DFT results

PBEsol+SOC gives VNbO4 [Cmcm] a net magnetic moment of 0.3 μB/atom.
HSE12s predicts that a neutral O vacancy defect in fluorite AmO2 (24 atoms per supercell) has a net spin moment of the cell of 42 μB and a largest spin moment on one atom of 5.050 μB.
WC predicts that ordered CaAuMg1.5Zn0.5Ga [C2] (remark: doubtful: it includes the strain energy of another functional's geometry) has a formation energy of -0.5 eV/atom.
PBEsol gives Ga substituting for Ni (site 5 of 5) in MnFe2Pt2Ni5 [P4mm] (5% Ga) a lattice constant a of 2.616 Å, a lattice constant c of 17.46 Å, a mean distance from the doped site to its 12 nearest neighbours of 2.604 Å and a change in volume per atom of 0.643 %.
r2SCAN gives the (110) surface of FeZn2 [I4/mmm] (3.6 Å film) a density of states within about 0.2 eV of the Fermi level of 0.420 states/eV per atom and a largest spin moment on one atom of 2.878 μB.
HSE06 gives CdZnMgS2Se [Cc] a volume of 24 Å³/atom.
r2SCAN+SOC predicts that the (100) surface of Al5P2Sb3 [Imm2] (4.2 Å film) (remark: doubtful: it includes the strain energy of another functional's geometry) has a surface energy of 0.6 J/m2.
HISS+SOC predicts that the (100) surface of Pb4SnS5 [I4/m] (18.6 Å film) (remark: doubtful: the cells may differ in a second way, such as a distortion that only some of them made, so their differences needn't come from the stated change) has an electron affinity of 3.6 eV.
PBEsol gives Al2In3B3P8 [P222] a computed band gap of 0.4 eV.
r2SCAN+SOC predicts that CaBa5(10-10) surface [P-62m] (12.8 Å thin film) (remark: doubtful: the cells may differ in a second way, such as a distortion that only some of them made, so their differences needn't come from the stated change) has a density of states within about 0.2 eV of the Fermi level of 1.659 states/eV per atom.
r2SCAN predicts that CoFeMnV(110) surface [F-43m] (6.0 Å thin film) (remark: doubtful) has a mean distance to the nearest neighbour of 2.464 Å, a distance between the film's outermost nuclei of 4.228 Å and a shortest distance between two atoms of 2.400 Å.
SCAN+rVV10 predicts that a (001)-oriented film of ZrMgN2 (~11 Å thick ({11-20} of the parent hexagonal lattice)) has a computed band gap of 1.9 eV.
r2SCAN gives Sn2In7 [P-31m] (remark: doubtful) a density of states within about 0.4 eV of the Fermi level of 0.451 states/eV per atom.
GAM gives a neutral C vacancy in YbNiC2 [Amm2] (32-atom cell, from the pure elements) (remark: doubtful: it includes the strain energy of another functional's geometry) a formation energy of 1.8 eV.
GAM predicts that Pt2Mo5Nb [P-4m2] (remark: doubtful: it includes the strain energy of another functional's geometry) has an energy of mixing from Mo3Pt and Nb3Pt in the Pm-3n structure of 2.949 meV/atom.
AM05 gives a neutral La antisite on the Al site (site 2 of 5) in Al7AgLa2 [P-4m2] (40-atom cell, μ_i = μ_i(pure element)) (remark: doubtful: it includes the strain energy of another functional's geometry) a formation energy of 2.0 eV.
r2SCAN predicts that a (100)-oriented film of AlGaAu2Ca (approx. thickness 8 Å, Zn instead of the outermost Al) has a density of states within about 0.2 eV of the Fermi level of 0.506 states/eV per atom.
r2SCAN gives a neutral Pd antisite on the Au site in SnAuPd2 [P4/mmm] (32 atoms per supercell) a mean outward shift of the defect site's first shell of neighbours of -0.020 Å and a largest shift of a host atom of 0.078 Å.
mBEEF gives Ta4PdIr11 [Amm2] (close pair) (remark: doubtful: it includes the strain energy of another functional's geometry) an interaction energy of the pair (negative for attraction) of -0.032 eV.
r2SCAN gives InHf4MgN2(11-20) surface [P-6m2] (8.0 Å thin film) a computed band gap of 0.0 eV.
r2SCAN predicts that a neutral C vacancy defect (next to 1 Nb and 5 Ta) in NbTa3TiC5 [Cm] (30 atoms per supercell) has a mean outward shift of the defect site's first shell of neighbours of 0.072 Å and a largest shift of a host atom of 0.080 Å.
HSE06 gives Cd6Ru [Fm-3m] a density of states within about 0.4 eV of the Fermi level of 0.349 states/eV per atom.
r2SCAN gives Y6P5As [C2/m] a density of states within about 0.4 eV of the Fermi level of 0.086 states/eV per atom.
LDA gives the (001) surface of cubic CaZrF6 [Fm-3m] (12.8 Å film) a surface energy of 0.4 J/m2.